First-principles data

Task: estimate the HISS result for a carbon antisite on the silicon site paired with fluorine at the carbon position (C(Si)–F(C)) in 4H-SiC (hexagonal Si site plus cubic (k) C site, M(q = 0) = 1 μ_B, M(q = -1) = 0 μ_B) (remark: such values missed their lab check).
Answer: vertical photoionization energy (electron release from charge -1) 1.13 eV and vertical emission energy if radiative (hole capture at charge -1) 2.55 eV

Q: What does hybrid DFT (HSE06) give for C on Si's site in β-Si3N4 [P63/m] (net spin 1 μB at charge -3 and 0 μB at charge -4) (remark: one charge is never the lowest (negative U); it has rearranged away from the named sites; the same atoms are lower as another defect; an unsure charge correction; such energies were too low in their lab check)?
A: The vertical photoionization energy (electron release from charge -4) is 2.63 eV and the vertical emission energy if radiative (hole capture at charge -4) is 3.14 eV.

Task: estimate the hybrid DFT (HSE06) result for a sulfur substitutional (S(C)) in C [Fd3̄m, No. 227] (net magnetization 0 μB (q = 0), 1 μB (q = -1)) (remark: such energies were too low in their lab check).
Answer: vertical photoionization energy (electron release from charge -1) 0.31 eV and vertical emission energy if radiative (hole capture at charge -1) 4.99 eV

Task: estimate the DD-r2SCAN result for manganese at the titanium position (Mn(Ti)) in rutile TiO₂ (net magnetization 4 μB (q = -1), 5 μB (q = -2)) (remark: depends on the cell's size; such values missed their lab check).
Answer: vertical photoionization energy (electron release from charge -2) 2.27 eV